Calculated properties

Crystal & Space group & System & Theory & Remark & net spin moment at charge -4 [Bohr magnetons] \\
\hline
HfO$_2$ & Pca2$_1$ & titanium-for-hafnium substitution complexed with a silicon-for-hafnium substitution (TiHf–SiHf) & HSE06 hybrid DFT & Si_Hf–Ti_Hf(-4) may not be converged & 2 \\